Relaxed structures from a DFT study of atomic I adsorbed on Si-terminated CoSi2(111) precovered with 6.3 CH2CHCH2 per nm²

They can include metastable forms and reference structures, such as a clean host or a free molecule. Learned potentials proposed many of the starting structures, and made any amorphous part.

A slab (C21Co36H35ISi72), relaxed in rev-vdW-DF2 with the first 54 atoms held:
165
Lattice="11.3475 0 0 -5.6737 9.8272 0 0 0 30" pbc="T T F"
Si 0 2.184 6
Si 3.783 2.184 6
Si 7.565 2.184 6
Si -1.891 5.46 6
Si 1.891 5.46 6
Si 5.674 5.46 6
Si -3.782 8.735 6
Si 0 8.735 6
Si 3.783 8.735 6
Co 1.891 1.092 6.772
Co 5.674 1.092 6.772
Co 9.456 1.092 6.772
Co 0 4.368 6.772
Co 3.783 4.368 6.772
Co 7.565 4.368 6.772
Co -1.891 7.643 6.772
Co 1.891 7.643 6.772
Co 5.674 7.643 6.772
Si 0 0 7.544
Si 3.783 0 7.544
Si 7.565 0 7.544
Si -1.891 3.276 7.544
Si 1.891 3.276 7.544
Si 5.674 3.276 7.544
Si -3.783 6.552 7.544
Si 0 6.552 7.544
Si 3.783 6.552 7.544
Si 1.891 1.092 9.088
Si 5.674 1.092 9.088
Si 9.456 1.092 9.088
Si 0 4.368 9.088
Si 3.783 4.368 9.088
Si 7.565 4.368 9.088
Si -1.891 7.643 9.088
Si 1.891 7.643 9.088
Si 5.674 7.643 9.088
Co 0 0 9.861
Co 3.783 0 9.861
Co 7.565 0 9.861
Co -1.891 3.276 9.861
Co 1.891 3.276 9.861
Co 5.674 3.276 9.861
Co -3.783 6.552 9.861
Co 0 6.552 9.861
Co 3.783 6.552 9.861
Si 0 2.184 10.633
Si 3.783 2.184 10.633
Si 7.565 2.184 10.633
Si -1.891 5.46 10.633
Si 1.891 5.46 10.633
Si 5.674 5.46 10.633
Si -3.782 8.735 10.633
Si 0 8.735 10.633
Si 3.783 8.735 10.633
Si -1.885 3.264 12.137
Si 1.879 3.261 12.141
Si 5.668 3.251 12.131
Si -0.006 6.527 12.144
Si 3.785 6.537 12.139
Si 7.569 6.521 12.139
Si -1.898 9.796 12.134
Si 1.891 9.803 12.135
Si 5.667 9.815 12.142
Co 3.76 2.147 12.998
Co 7.551 2.159 13.006
Co 1.872 5.438 13.025
Co 5.657 5.425 13.014
Co -3.809 8.694 13.007
Co -0.018 8.71 13.015
Co 3.769 8.714 13.024
Co -0.017 2.188 13.051
Co -1.888 5.43 13.055
Si 1.876 1.061 13.523
Si 5.675 1.073 13.534
Si 9.454 1.075 13.546
Si 3.775 4.351 13.529
Si 7.564 4.356 13.533
Si 1.89 7.629 13.543
Si 0.018 4.377 13.625
Si -1.9 7.628 13.554
Si 5.663 7.617 13.559
Si 4.526 2.567 15.221
Si 0.739 2.602 15.291
Si 8.277 2.589 15.26
Si 6.407 5.834 15.315
Si -1.124 5.891 15.339
Si 2.634 5.862 15.31
Si -3.091 9.104 15.302
Si 4.518 9.136 15.327
Si 0.757 9.151 15.269
Co 2.639 1.478 15.564
Co 6.419 1.508 15.629
Co 10.2 1.519 15.615
Co 4.521 4.747 15.605
Co 8.34 4.784 15.593
Co 6.401 8.012 15.63
Co -1.14 8.097 15.605
Co 2.64 8.051 15.606
Co 0.775 4.803 15.858
Si 0.732 0.432 16.622
Si 4.514 0.437 16.555
Si 8.329 0.454 16.63
Si -1.236 3.633 16.598
Si 2.718 3.607 16.57
Si 6.409 3.674 16.621
Si -2.998 6.932 16.67
Si 4.536 6.947 16.673
Si 0.757 7.085 16.69
C 0.818 4.422 17.966
C 1.979 3.512 18.302
C -0.602 4.024 18.335
H 6.661 5.22 18.335
H 1.075 5.396 18.366
C 0.678 0.086 18.507
C 8.267 0.155 18.516
H 1.701 2.472 18.499
C 6.587 4.124 18.469
H -0.062 8.375 18.54
H 5.743 8.989 18.513
H 1.803 9.213 18.526
H 3.793 5.669 18.568
C 4.085 6.735 18.557
C -3.137 7.229 18.572
C 0.302 7.335 18.575
H -4.22 7.417 18.646
H -1.169 4.891 18.702
H -0.608 6.724 18.652
H 3.153 7.303 18.656
H -2.662 8.216 18.692
H 7.579 3.788 18.807
H 3.524 9.477 18.814
H -3.983 9.615 18.802
I 4.318 0.747 19.09
H -0.665 3.229 19.085
H 4.517 3.734 19.128
H 6.992 1.796 19.2
H 2.55 3.88 19.169
H 10.461 1.391 19.312
C 0.106 0.993 19.528
C 7.863 1.209 19.486
C 5.537 3.852 19.495
H -3.015 5.326 19.73
C -2.743 6.381 19.741
C 4.964 6.995 19.732
H 5.881 6.41 19.805
C 1.113 7.178 19.822
H 1.733 8.037 20.093
H 0.476 5.266 20.538
C 0.674 1.282 20.705
C 8.391 1.408 20.7
C 1.089 6.156 20.688
C 5.75 3.817 20.814
C 4.682 7.806 20.759
H 3.766 8.398 20.806
C -2.171 6.866 20.851
H -1.873 7.913 20.939
H 1.659 0.896 20.977
H 9.234 0.829 21.076
H 6.745 3.956 21.242
H 0.173 1.925 21.432
H 7.967 2.155 21.373
H 4.928 3.66 21.515
H 1.696 6.19 21.595
H 5.373 7.904 21.598
H -1.961 6.219 21.705

A slab (C21Co36H35ISi72), relaxed in rev-vdW-DF2 with the first 54 atoms held:
165
Lattice="11.3475 0 0 -5.6737 9.8272 0 0 0 30" pbc="T T F"
Si 0 2.184 6
Si 3.783 2.184 6
Si 7.565 2.184 6
Si -1.891 5.46 6
Si 1.891 5.46 6
Si 5.674 5.46 6
Si -3.782 8.735 6
Si 0 8.735 6
Si 3.783 8.735 6
Co 1.891 1.092 6.772
Co 5.674 1.092 6.772
Co 9.456 1.092 6.772
Co 0 4.368 6.772
Co 3.783 4.368 6.772
Co 7.565 4.368 6.772
Co -1.891 7.643 6.772
Co 1.891 7.643 6.772
Co 5.674 7.643 6.772
Si 0 0 7.544
Si 3.783 0 7.544
Si 7.565 0 7.544
Si -1.891 3.276 7.544
Si 1.891 3.276 7.544
Si 5.674 3.276 7.544
Si -3.783 6.552 7.544
Si 0 6.552 7.544
Si 3.783 6.552 7.544
Si 1.891 1.092 9.088
Si 5.674 1.092 9.088
Si 9.456 1.092 9.088
Si 0 4.368 9.088
Si 3.783 4.368 9.088
Si 7.565 4.368 9.088
Si -1.891 7.643 9.088
Si 1.891 7.643 9.088
Si 5.674 7.643 9.088
Co 0 0 9.861
Co 3.783 0 9.861
Co 7.565 0 9.861
Co -1.891 3.276 9.861
Co 1.891 3.276 9.861
Co 5.674 3.276 9.861
Co -3.783 6.552 9.861
Co 0 6.552 9.861
Co 3.783 6.552 9.861
Si 0 2.184 10.633
Si 3.783 2.184 10.633
Si 7.565 2.184 10.633
Si -1.891 5.46 10.633
Si 1.891 5.46 10.633
Si 5.674 5.46 10.633
Si -3.782 8.735 10.633
Si 0 8.735 10.633
Si 3.783 8.735 10.633
Si 1.883 3.252 12.136
Si 5.671 3.259 12.135
Si 9.453 3.27 12.148
Si -3.773 6.532 12.148
Si -0.019 6.518 12.147
Si 3.785 6.528 12.137
Si -1.914 9.795 12.142
Si 1.9 9.816 12.126
Si 5.678 9.8 12.143
Co -0.028 8.705 12.942
Co -0.016 2.162 13.023
Co 3.756 2.156 13.008
Co 7.547 2.158 13.015
Co 1.877 5.423 13.013
Co 5.664 5.431 13.03
Co 3.76 8.714 13.012
Co -1.907 5.454 13.076
Co -3.79 8.693 13.058
Si 1.882 1.064 13.543
Si 5.661 1.066 13.497
Si 1.871 7.627 13.494
Si 5.655 7.627 13.547
Si 9.452 1.077 13.55
Si 3.781 4.348 13.554
Si 7.563 4.343 13.562
Si -0.008 4.356 13.565
Si -1.867 7.651 13.648
Si 0.62 9.079 15.226
Si 8.287 2.548 15.306
Si 0.774 2.588 15.284
Si 4.528 2.594 15.261
Si 6.383 5.832 15.307
Si 2.641 5.859 15.264
Si -3.107 9.108 15.35
Si 4.476 9.146 15.313
Si -1.197 5.87 15.356
Co 2.66 1.476 15.592
Co 6.418 1.454 15.554
Co 10.231 1.517 15.617
Co 0.751 4.787 15.631
Co 6.353 8.027 15.625
Co 2.573 8.071 15.554
Co 8.284 4.733 15.652
Co 4.521 4.761 15.654
Co -1.228 8.037 15.948
Si 8.256 0.377 16.628
Si 4.545 0.483 16.589
Si -1.137 3.67 16.558
Si 2.642 3.672 16.641
Si 0.8 6.937 16.583
Si 4.466 6.965 16.639
Si 0.731 0.447 16.651
Si 6.397 3.651 16.701
Si -3.188 6.918 16.69
C -0.905 8.258 18.038
H 6.859 5.997 18.423
H 3.11 6.19 18.433
C 0.231 7.3 18.351
C -0.794 9.738 18.364
C 8.752 0.495 18.495
H 7.024 2.215 18.49
H 3.231 2.303 18.523
C 2.562 3.183 18.498
C -3.467 6.406 18.532
C 3.848 7.015 18.467
H -1.834 7.894 18.466
H 3.254 7.929 18.546
H 6.079 8.804 18.496
H -3.639 9.473 18.512
H 3.997 9.71 18.46
C -4.706 9.758 18.503
H 9.107 1.532 18.586
H 5.316 2.574 18.627
C 6.308 3.052 18.552
H -2.791 5.541 18.596
H 5.881 0.231 18.679
H 1.547 2.798 18.669
H -0.154 6.36 18.777
H 1.006 7.682 19.025
H 4.16 0.224 19.137
I -1.015 3.749 19.116
H 3.995 4.513 19.451
C 2.976 4.139 19.553
C 7.984 0.146 19.728
H 5.362 5.968 19.689
C 4.707 6.842 19.668
C 0.629 0.648 19.761
C 6.61 3.783 19.818
C -3.386 7.179 19.808
H 1.862 8.98 19.791
H -0.423 0.895 19.919
H 7.533 4.36 19.852
H -4.181 7.896 20.005
C 2.277 4.528 20.626
H 2.561 0.682 20.657
C 1.497 0.918 20.743
H -1.645 6.287 20.672
C 7.896 0.929 20.809
H 8.339 1.925 20.841
H 1.266 4.172 20.824
C -2.468 6.997 20.769
C 4.688 7.626 20.753
H 4.047 8.506 20.833
H 4.992 3.078 21.017
C 5.909 3.667 20.952
H 2.716 5.224 21.344
H 5.332 7.406 21.607
H 7.364 0.598 21.703
H 1.174 1.399 21.668
H -2.515 7.579 21.692
H 6.239 4.171 21.863

A slab (C21Co36H35ISi72), relaxed in rev-vdW-DF2 with the first 54 atoms held:
165
Lattice="11.3475 0 0 -5.6737 9.8272 0 0 0 30" pbc="T T F"
Si 0 2.184 6
Si 3.783 2.184 6
Si 7.565 2.184 6
Si -1.891 5.46 6
Si 1.891 5.46 6
Si 5.674 5.46 6
Si -3.782 8.735 6
Si 0 8.735 6
Si 3.783 8.735 6
Co 1.891 1.092 6.772
Co 5.674 1.092 6.772
Co 9.456 1.092 6.772
Co 0 4.368 6.772
Co 3.783 4.368 6.772
Co 7.565 4.368 6.772
Co -1.891 7.643 6.772
Co 1.891 7.643 6.772
Co 5.674 7.643 6.772
Si 0 0 7.544
Si 3.783 0 7.544
Si 7.565 0 7.544
Si -1.891 3.276 7.544
Si 1.891 3.276 7.544
Si 5.674 3.276 7.544
Si -3.783 6.552 7.544
Si 0 6.552 7.544
Si 3.783 6.552 7.544
Si 1.891 1.092 9.088
Si 5.674 1.092 9.088
Si 9.456 1.092 9.088
Si 0 4.368 9.088
Si 3.783 4.368 9.088
Si 7.565 4.368 9.088
Si -1.891 7.643 9.088
Si 1.891 7.643 9.088
Si 5.674 7.643 9.088
Co 0 0 9.861
Co 3.783 0 9.861
Co 7.565 0 9.861
Co -1.891 3.276 9.861
Co 1.891 3.276 9.861
Co 5.674 3.276 9.861
Co -3.783 6.552 9.861
Co 0 6.552 9.861
Co 3.783 6.552 9.861
Si 0 2.184 10.633
Si 3.783 2.184 10.633
Si 7.565 2.184 10.633
Si -1.891 5.46 10.633
Si 1.891 5.46 10.633
Si 5.674 5.46 10.633
Si -3.782 8.735 10.633
Si 0 8.735 10.633
Si 3.783 8.735 10.633
Si 1.881 3.25 12.139
Si 5.668 3.254 12.133
Si 9.456 3.269 12.146
Si -3.77 6.537 12.145
Si -0.02 6.519 12.148
Si 3.78 6.53 12.136
Si -1.912 9.792 12.145
Si 1.901 9.813 12.127
Si 5.681 9.801 12.145
Co -0.022 8.705 12.947
Co -0.018 2.16 13.026
Co 3.754 2.152 13.008
Co 7.545 2.155 13.011
Co 1.873 5.424 13.011
Co 5.657 5.432 13.016
Co 3.763 8.713 13.015
Co -1.906 5.456 13.072
Co -3.785 8.694 13.065
Si 5.661 1.062 13.502
Si 9.45 1.077 13.549
Si 3.775 4.345 13.543
Si 7.556 4.346 13.534
Si 1.873 7.625 13.503
Si 5.659 7.625 13.539
Si 1.882 1.067 13.557
Si -0.005 4.355 13.569
Si -1.863 7.654 13.656
Si 0.633 9.068 15.248
Si 0.753 2.586 15.299
Si 4.512 2.581 15.262
Si 8.266 2.556 15.291
Si 2.637 5.839 15.271
Si 6.368 5.83 15.289
Si 4.474 9.141 15.308
Si -1.188 5.875 15.351
Si -3.1 9.115 15.361
Co 6.409 1.446 15.561
Co 2.644 1.488 15.619
Co 10.2 1.507 15.63
Co 4.509 4.743 15.631
Co 8.286 4.744 15.602
Co 0.745 4.782 15.648
Co 2.587 8.046 15.565
Co 6.366 8.025 15.616
Co -1.228 8.032 15.97
Si -1.167 3.669 16.524
Si 0.71 0.449 16.636
Si 8.263 0.395 16.635
Si 4.536 0.48 16.6
Si 6.376 3.656 16.646
Si 0.8 6.93 16.615
Si 4.48 6.984 16.614
Si 2.635 3.68 16.715
Si -3.176 6.879 16.685
C -0.926 8.238 18.054
H 6.731 6.186 18.423
C 0.211 7.286 18.391
H 6.273 8.737 18.395
C -0.809 9.72 18.374
H 6.107 2.132 18.514
H 7.653 2.968 18.502
C 6.558 3.134 18.501
H 4.703 5.536 18.476
H 3.118 6.299 18.48
C -3.53 6.362 18.522
C 4.2 6.523 18.466
H -1.853 7.87 18.491
H 3.921 9.56 18.476
H -3.585 9.67 18.506
C 2.829 9.735 18.498
C -4.684 9.767 18.479
H 3.606 2.59 18.608
C 2.668 3.181 18.603
H -3.063 5.369 18.594
H 2.388 8.733 18.561
H 5.871 0.189 18.695
H 1.844 2.458 18.693
H -0.18 6.344 18.812
I -0.993 3.646 19.032
H 4.149 0.22 19.147
H 0.955 7.687 19.093
C 8.166 0.696 19.714
C 4.576 7.241 19.718
C 0.499 0.506 19.764
H 8.626 1.681 19.802
C 6.192 3.837 19.763
C 2.695 4.095 19.783
H 3.528 4.787 19.834
C -3.264 7.11 19.792
H 5.621 7.534 19.842
H 10.767 0.625 19.883
H 6.603 4.83 19.948
H -3.648 8.127 19.88
H 5.044 2.274 20.642
C 7.409 0.27 20.733
C 5.47 3.276 20.74
H 2.705 7.128 20.72
H 1.244 9.121 20.734
H 2.37 0.645 20.775
C 1.282 0.75 20.822
C 1.884 4.071 20.849
C 3.754 7.436 20.754
H -2.248 5.584 20.883
C -2.648 6.599 20.868
H 1.06 3.369 20.951
H 7.245 0.903 21.606
H 5.268 3.809 21.67
H 2.06 4.753 21.683
H 4.102 7.913 21.671
H 0.864 1.082 21.773
H -2.531 7.198 21.773

A slab (C21Co36H35ISi72), relaxed in rev-vdW-DF2 with the first 54 atoms held:
165
Lattice="11.3475 0 0 -5.6737 9.8272 0 0 0 30" pbc="T T F"
Si 0 2.184 6
Si 3.783 2.184 6
Si 7.565 2.184 6
Si -1.891 5.46 6
Si 1.891 5.46 6
Si 5.674 5.46 6
Si -3.782 8.735 6
Si 0 8.735 6
Si 3.783 8.735 6
Co 1.891 1.092 6.772
Co 5.674 1.092 6.772
Co 9.456 1.092 6.772
Co 0 4.368 6.772
Co 3.783 4.368 6.772
Co 7.565 4.368 6.772
Co -1.891 7.643 6.772
Co 1.891 7.643 6.772
Co 5.674 7.643 6.772
Si 0 0 7.544
Si 3.783 0 7.544
Si 7.565 0 7.544
Si -1.891 3.276 7.544
Si 1.891 3.276 7.544
Si 5.674 3.276 7.544
Si -3.783 6.552 7.544
Si 0 6.552 7.544
Si 3.783 6.552 7.544
Si 1.891 1.092 9.088
Si 5.674 1.092 9.088
Si 9.456 1.092 9.088
Si 0 4.368 9.088
Si 3.783 4.368 9.088
Si 7.565 4.368 9.088
Si -1.891 7.643 9.088
Si 1.891 7.643 9.088
Si 5.674 7.643 9.088
Co 0 0 9.861
Co 3.783 0 9.861
Co 7.565 0 9.861
Co -1.891 3.276 9.861
Co 1.891 3.276 9.861
Co 5.674 3.276 9.861
Co -3.783 6.552 9.861
Co 0 6.552 9.861
Co 3.783 6.552 9.861
Si 0 2.184 10.633
Si 3.783 2.184 10.633
Si 7.565 2.184 10.633
Si -1.891 5.46 10.633
Si 1.891 5.46 10.633
Si 5.674 5.46 10.633
Si -3.782 8.735 10.633
Si 0 8.735 10.633
Si 3.783 8.735 10.633
Si 1.864 3.254 12.143
Si 5.667 3.256 12.128
Si 3.783 6.536 12.137
Si -1.925 9.78 12.144
Si 1.905 9.809 12.123
Si -1.885 3.282 12.151
Si -3.759 6.533 12.155
Si -0.036 6.511 12.159
Si 5.681 9.805 12.153
Co -0.028 8.702 12.905
Co 3.741 2.142 12.983
Co 7.543 2.155 12.998
Co 1.857 5.428 12.998
Co 5.656 5.429 13.015
Co 3.758 8.708 13.018
Co -0.024 2.183 13.06
Co -1.897 5.456 13.127
Co -3.788 8.682 13.078
Si 5.657 1.048 13.466
Si 9.446 1.07 13.538
Si 3.763 4.348 13.508
Si 7.555 4.343 13.538
Si 1.86 7.629 13.502
Si 1.868 1.059 13.554
Si 5.652 7.62 13.559
Si 0.007 4.378 13.654
Si -1.843 7.666 13.709
Si 4.522 2.557 15.179
Si 0.534 9.03 15.214
Si 8.246 2.519 15.273
Si 0.72 2.584 15.305
Si 2.594 5.832 15.266
Si 6.354 5.812 15.304
Si 4.431 9.105 15.329
Si -1.217 5.859 15.427
Si -3.167 9.092 15.388
Co 6.391 1.41 15.531
Co 2.637 1.47 15.601
Co 10.182 1.48 15.617
Co 4.484 4.734 15.589
Co 8.269 4.698 15.625
Co 2.521 8.037 15.587
Co 6.31 7.993 15.658
Co 0.735 4.792 15.888
Co -1.327 8.042 16.059
Si 8.236 0.379 16.619
Si 4.521 0.502 16.601
Si -1.259 3.588 16.612
Si 2.696 3.604 16.555
Si 6.349 3.617 16.59
Si 0.683 0.438 16.658
Si -3.213 6.798 16.725
Si 4.411 6.935 16.676
Si 0.731 7.01 16.663
C 0.832 4.382 18.035
C -1.079 8.415 18.131
C 2.081 3.583 18.326
C 4.762 0.066 18.422
C -0.529 3.791 18.351
H 6.691 5.925 18.407
C 0.061 7.462 18.415
C 0.868 0.025 18.546
C 8.496 0.072 18.499
H 6.894 2.28 18.465
C 6.475 3.299 18.474
H 0.953 5.361 18.497
C 4.033 6.527 18.543
H 3.85 9.494 18.481
H 4.42 5.494 18.603
H 2.931 6.44 18.566
C -3.796 6.602 18.557
H -2.005 8.06 18.586
H 5.926 8.935 18.563
H -3.751 9.532 18.604
H 1.882 2.559 18.66
H 5.754 0.351 18.797
H -4.218 7.582 18.798
H 2.193 9.041 18.771
H -0.447 2.842 18.897
H 7.262 3.939 18.897
H -0.353 6.561 18.895
H 4.425 2.691 18.987
H -1.106 4.49 18.968
H 3.995 0.461 19.103
H 2.709 4.083 19.074
H 0.812 7.861 19.116
C 5.269 3.292 19.341
H 8.951 2.055 19.371
C 8.407 1.122 19.553
H -2.615 5.121 19.722
C -2.989 6.148 19.724
C 0.515 0.812 19.759
C 4.493 7.249 19.768
H -0.547 1.016 19.918
H 5.57 7.338 19.921
C 5.168 3.916 20.521
H 2.45 0.974 20.638
C 7.759 0.979 20.716
C 1.377 1.179 20.715
H 2.609 7.528 20.722
C -2.749 6.899 20.807
C 3.693 7.663 20.756
H 5.987 4.524 20.917
H -3.124 7.925 20.886
H 7.206 0.068 20.96
H 4.257 3.863 21.122
H 7.758 1.772 21.466
I 0.764 5.123 21.534
H 1.046 1.725 21.599
H -2.159 6.513 21.639
H 4.104 8.111 21.662

A slab (C21Co36H35Si72), relaxed in rev-vdW-DF2 with the first 54 atoms held:
164
Lattice="11.3475 0 0 -5.6737 9.8272 0 0 0 30" pbc="T T F"
Si 0 2.184 6
Si 3.783 2.184 6
Si 7.565 2.184 6
Si -1.891 5.46 6
Si 1.891 5.46 6
Si 5.674 5.46 6
Si -3.782 8.735 6
Si 0 8.735 6
Si 3.783 8.735 6
Co 1.891 1.092 6.772
Co 5.674 1.092 6.772
Co 9.456 1.092 6.772
Co 0 4.368 6.772
Co 3.783 4.368 6.772
Co 7.565 4.368 6.772
Co -1.891 7.643 6.772
Co 1.891 7.643 6.772
Co 5.674 7.643 6.772
Si 0 0 7.544
Si 3.783 0 7.544
Si 7.565 0 7.544
Si -1.891 3.276 7.544
Si 1.891 3.276 7.544
Si 5.674 3.276 7.544
Si -3.783 6.552 7.544
Si 0 6.552 7.544
Si 3.783 6.552 7.544
Si 1.891 1.092 9.088
Si 5.674 1.092 9.088
Si 9.456 1.092 9.088
Si 0 4.368 9.088
Si 3.783 4.368 9.088
Si 7.565 4.368 9.088
Si -1.891 7.643 9.088
Si 1.891 7.643 9.088
Si 5.674 7.643 9.088
Co 0 0 9.861
Co 3.783 0 9.861
Co 7.565 0 9.861
Co -1.891 3.276 9.861
Co 1.891 3.276 9.861
Co 5.674 3.276 9.861
Co -3.783 6.552 9.861
Co 0 6.552 9.861
Co 3.783 6.552 9.861
Si 0 2.184 10.633
Si 3.783 2.184 10.633
Si 7.565 2.184 10.633
Si -1.891 5.46 10.633
Si 1.891 5.46 10.633
Si 5.674 5.46 10.633
Si -3.782 8.735 10.633
Si 0 8.735 10.633
Si 3.783 8.735 10.633
Si 1.881 3.259 12.138
Si 5.669 3.258 12.132
Si -0.021 6.521 12.148
Si 3.782 6.532 12.14
Si 7.569 6.532 12.148
Si -1.917 9.796 12.139
Si 1.9 9.812 12.125
Si 5.675 9.798 12.144
Si 9.453 3.269 12.153
Co -0.03 8.707 12.932
Co -0.014 2.162 13.022
Co 3.752 2.155 13.005
Co 7.547 2.153 13.013
Co 1.872 5.432 13.01
Co 5.66 5.428 13.03
Co 3.76 8.713 13.025
Co -1.91 5.455 13.067
Co -3.796 8.691 13.055
Si 1.884 1.062 13.539
Si 5.657 1.063 13.482
Si 9.457 1.07 13.549
Si 3.772 4.352 13.544
Si 1.868 7.633 13.509
Si 7.557 4.342 13.556
Si -0.006 4.362 13.564
Si 5.655 7.623 13.553
Si -1.869 7.658 13.638
Si 4.51 2.593 15.248
Si 0.587 9.071 15.227
Si 8.273 2.523 15.268
Si 0.768 2.583 15.256
Si 6.367 5.812 15.308
Si -1.233 5.896 15.326
Si 2.603 5.863 15.267
Si -3.129 9.115 15.335
Si 4.468 9.117 15.323
Co 6.4 1.448 15.537
Co 2.646 1.482 15.603
Co 10.23 1.501 15.638
Co 4.489 4.759 15.644
Co 6.359 8.003 15.641
Co 2.544 8.077 15.592
Co 8.274 4.704 15.667
Co 0.704 4.79 15.661
Co -1.272 8.052 15.953
Si -1.168 3.648 16.443
Si 0.728 0.415 16.638
Si 8.239 0.393 16.621
Si 4.529 0.495 16.584
Si 2.619 3.689 16.622
Si 4.461 6.94 16.617
Si 0.759 6.95 16.609
Si 6.378 3.622 16.657
Si -3.194 6.871 16.699
C -1.031 8.308 18.026
C 0.029 7.268 18.345
H 1.403 2.69 18.413
H 2.986 6.434 18.417
C -0.813 9.773 18.362
H 9.708 0.272 18.464
C 8.668 0.64 18.498
H 6.241 2.064 18.466
C 6.143 3.159 18.538
C 2.339 3.267 18.48
H 7.013 5.792 18.503
C -3.333 6.256 18.542
C 3.929 7.018 18.458
H -1.986 8.026 18.463
C -4.801 9.803 18.516
H 8.76 1.729 18.647
H -2.613 5.423 18.563
H -0.45 6.319 18.63
H 3.634 8.056 18.644
H 5.907 8.902 18.583
H -3.766 9.43 18.595
H 5.89 0.176 18.662
H 3.131 2.538 18.732
H 5.085 3.355 18.779
H 4.181 0.317 19.147
H 0.725 7.536 19.152
H 8.099 3.596 19.466
C 2.205 4.288 19.546
H 5.195 5.521 19.471
H 1.982 8.791 19.524
H -0.346 1.458 19.642
C 4.766 6.52 19.577
C 0.58 0.873 19.676
C 7.02 3.609 19.656
C 2.308 9.823 19.659
H 0.101 4.185 19.807
C -3.221 7.035 19.808
H 3.125 4.751 19.915
H -3.918 7.861 19.951
C 1.047 4.64 20.118
H -1.693 5.884 20.746
C 4.992 7.194 20.711
C 1.347 0.959 20.768
C -2.389 6.725 20.811
H 2.281 0.397 20.858
C 7.82 0.546 20.867
C 6.593 3.945 20.878
H 1.005 5.388 20.912
H 4.584 8.195 20.877
H 8.132 1.566 21.089
H 5.53 3.954 21.132
H 5.602 6.766 21.508
H 1.079 1.609 21.601
H 7.292 4.223 21.668
H -2.375 7.307 21.735
H 1.676 9.812 21.677
